PtZrSSe3 (Pm); r2SCAN+D3(BJ); lattice parameter a: 5.957 angstrom; b: 3.704 angstrom; lattice parameter c: 6.103 angstrom